Measurements on V2O3 (R-3c) find a work function of 4.9 eV (average for clean surface). vdW-DF predicts that a corundum-type divanadium trioxide(11-20) slab (No. 167) (9.5 Å film) has a workfunction of 4.0 eV.

DFT-HSE06 gives orthorhombic BaIr2In5 intermetallic (No. 71) an electronic DOS in a window of about ±0.2 eV centered on the Fermi energy of 0.423 states/eV per atom.

DFT-PBEsol gives monoclinic Ca2Ag3In2 intermetallic (No. 12) an atomic volume of 23 A^3/atom.

HSEsol predicts that NaBa2O6I (I4/mmm) has a calculated max. energy gap near E_F of 4.250 eV and a calculated energy of the lowest unoccupied state relative to the highest occupied state of 4.250 eV.

DFT-r2SCAN gives Ti6Mo3WRh2 (I4mm) a theoretical density of 8.659 g/cc, an average distance from each atom to its closest neighbor of 2.707 angstrom, a unit-cell parameter a of 4.419 angstrom, a c lattice constant of 18.95 angstrom, an average bond length from Mo to its 8 closest atoms of 2.716 angstrom and an average bond length from W to its 8 closest atoms of 2.722 angstrom.

DFT-HSE06 predicts that a (001)-oriented surface of orthorhombic PdAu3In intermetallic (No. 63) (7.9 Å film) has a calculated E_gap of 0.0 eV.

WC predicts that Zn incorporated on the Na sublattice (Zn_Na) in tetragonal B1 Ge1 Na1 O4 (No. 82) (1 in 8) has a calculated max. energy gap near E_F of 3.933 eV and a calculated energy of the lowest unoccupied state relative to the highest occupied state of 0.000 eV.

DFT-r2SCAN predicts that a neutral Pd vacancy in BaMg4Pd (Pmma) (24-atom cell) has an average outward movement of the atoms coordinating the defect site of 0.068 angstrom and a maximum host-atom displacement of 0.130 angstrom.

PET-OMAD-S (machine-learned potential) gives a neutral Zn vacancy in CaZnGe (P31m) (27-atom cell, from the pure elements) a formation energy E_f of 1.2 eV.

HISS gives neutral interstitial B (B_i) in monoclinic MgGa5 intermetallic (No. 12) (36-atom cell) an electronic DOS in a window of about ±0.4 eV centered on the Fermi energy of 0.304 states/eV per atom.

rVV10 gives Fe incorporated on the Sb sublattice (Fe_Sb) (next to 3 Se and 3 Te) in rhombohedral Sb2 Se2 Te1 (No. 160) (1 in 14) a total magnetic moment per cell of 5 μ_B and a max. atomic spin moment m_s of 3.463 μ_B.

PET-OMat-S (machine-learned potential) gives Fe2Si3Ge5As3P5 (P1) a polycrystalline shear wave velocity of 3.734 km s⁻¹ and a Debye characteristic temperature from elastic data of 469.1 K.

DFT-PBEsol gives a neutral Te vacancy (site 4 of 5) in Cd6SeTe5 (P1) (24-atom cell, from the pure elements) a formation energy E_f of 2.4 eV.

DFT-PBEsol predicts that a substitutional Lu atom (Lu_Cr) in cubic Cr (elemental chromium) (No. 229) (1 in 32) has an electronic DOS in a window of about ±0.4 eV centered on the Fermi energy of 0.740 states/eV per atom.

WC predicts that Ti2CoPd (Cmmm) has an electronic DOS in a window of about ±0.4 eV centered on the Fermi energy of 1.191 states/eV per atom.

vdW-DF2 predicts that TiCu4ZnAl2 (P4/mmm) has an electronic DOS in a window of about ±0.4 eV centered on the Fermi energy of 0.409 states/eV per atom.